First-principles data

[r2SCAN+rVV10] pseudomorphic Zn/Fe(100) (remark: this method missed its lab check on wetting): differential formation energy per atom of monolayer 1, unstrained bulk metal reference (wetting if negative) = -0.55 eV, ΔE per atom for adding monolayer 2 from unstrained bulk metal = 0.02 eV, ΔE per atom for adding monolayer 3 from unstrained bulk metal = 0.07 eV, energy per unit area to cover the bare substrate with one monolayer taken from the bulk metal = -1.08 J/m², monolayer binding energy per adatom, relative to atoms in vacuum, for the first ML (> 0 if bound) = 2.23 eV, first-monolayer subsurface energy relative to the surface overlayer, per atom (negative if burial is favoured) = 0.92 eV
[rev-vdW-DF2] reaction MoCp2Cl2* + AlH2* → MoCp2Cl* + AlH2Cl* on Mo(110) (remark: this method missed its lab check; the path may rise further; the barrier may be far too high, as the path may not begin at the reactant's lowest pose; only an estimate, as no saddle converged): barrier height from the separately adsorbed reactants = 0.94 eV